compound	space group	functional	result
BiSiF7	P2_1	DFT-r2SCAN	fluorine 2p occupation number per atom 5.6; VBM-referenced center of mass of the occupied F 2p partial DOS -2.36 eV
Pb4(BO3)2(SO4)	P2_1/c	DFT-r2SCAN	lead 6s occupation number per atom 1.9; VBM-referenced center of mass of the occupied Pb 6s partial DOS -5.37 eV; lead 6p occupation number per atom 0.9; VBM-referenced center of mass of the occupied Pb 6p partial DOS -3.29 eV; boron 2p occupation number per atom 1.0; VBM-referenced center of mass of the occupied B 2p partial DOS -4.48 eV
Sc4AsPSe2	P2/m	DFT-r2SCAN	scandium 3d occupation number per atom 1.9; centroid of the occupied Sc 3d PDOS (E_F = 0) -3.28 eV; arsenic 4s occupation number per atom 1.6; centroid of the occupied As 4s PDOS (E_F = 0) -11.67 eV; arsenic 4p occupation number per atom 4.1; centroid of the occupied As 4p PDOS (E_F = 0) -3.47 eV
intermetallic YRhGaAl4	P4/mmm	DFT-r2SCAN	yttrium 4d occupation number per atom 2.6; centroid of the occupied Y 4d PDOS (E_F = 0) -2.68 eV; rhodium 4d occupation number per atom 8.5; centroid of the occupied Rh 4d PDOS (E_F = 0) -3.69 eV; gallium 4s occupation number per atom 1.0; centroid of the occupied Ga 4s PDOS (E_F = 0) -6.60 eV
HfZrTiNi3PdAs4	Pm	DFT-r2SCAN	hafnium 5d occupation number per atom 3.2; centroid of the occupied Hf 5d PDOS (E_F = 0) -3.23 eV; zirconium 4d occupation number per atom 3.1; centroid of the occupied Zr 4d PDOS (E_F = 0) -3.02 eV; titanium 3d occupation number per atom 3.0; centroid of the occupied Ti 3d PDOS (E_F = 0) -2.34 eV
aluminum hafnium nitride AlHf3N2	P6_3/mmc	DFT-r2SCAN	aluminum 3p occupation number per atom 2.2; centroid of the occupied Al 3p PDOS (E_F = 0) -2.63 eV; hafnium 5d occupation number per atom 2.7; centroid of the occupied Hf 5d PDOS (E_F = 0) -3.21 eV; nitrogen 2p occupation number per atom 4.1; centroid of the occupied N 2p PDOS (E_F = 0) -5.55 eV
Ba4GeP	I41/amd	DFT-r2SCAN	barium 5p occupation number per atom 6.0; centroid of the occupied Ba 5p PDOS (E_F = 0) -14.45 eV; germanium 4s occupation number per atom 1.7; centroid of the occupied Ge 4s PDOS (E_F = 0) -7.37 eV; germanium 4p occupation number per atom 4.3; centroid of the occupied Ge 4p PDOS (E_F = 0) -1.15 eV
chromium titanium telluride CrTi4Te8	C2/m	r²SCAN+rVV10	chromium 3d occupation number per atom 4.9; centroid of the occupied Cr 3d PDOS (E_F = 0) -2.29 eV; titanium 3d occupation number per atom 2.8; centroid of the occupied Ti 3d PDOS (E_F = 0) -2.22 eV; tellurium 5s occupation number per atom 1.8; centroid of the occupied Te 5s PDOS (E_F = 0) -11.46 eV
intermetallic Sr6RhAu	C2/m	r²SCAN+rVV10	rhodium 4d occupation number per atom 9.2; centroid of the occupied Rh 4d PDOS (E_F = 0) -1.82 eV; gold 5d occupation number per atom 9.9; centroid of the occupied Au 5d PDOS (E_F = 0) -4.95 eV
ordered MgIn0.5Al0.5	I4/mmm	DFT-r2SCAN	indium 5s occupation number per atom 1.4; centroid of the occupied In 5s PDOS (E_F = 0) -5.72 eV; indium 5p occupation number per atom 2.9; centroid of the occupied In 5p PDOS (E_F = 0) -3.16 eV; aluminum 3p occupation number per atom 2.7; centroid of the occupied Al 3p PDOS (E_F = 0) -3.00 eV
HfZr2Ni2AuZn3	Amm2	DFT-r2SCAN	hafnium 5d occupation number per atom 3.3; centroid of the occupied Hf 5d PDOS (E_F = 0) -2.34 eV; zirconium 4d occupation number per atom 3.4; centroid of the occupied Zr 4d PDOS (E_F = 0) -2.19 eV; nickel 3d occupation number per atom 8.8; centroid of the occupied Ni 3d PDOS (E_F = 0) -2.28 eV
inverse perovskite Yb3SnO	-	DFT-r2SCAN	tin 5p occupation number per atom 2.9; centroid of the occupied Sn 5p PDOS (E_F = 0) -2.31 eV; oxygen 2p occupation number per atom 4.9; centroid of the occupied O 2p PDOS (E_F = 0) -5.90 eV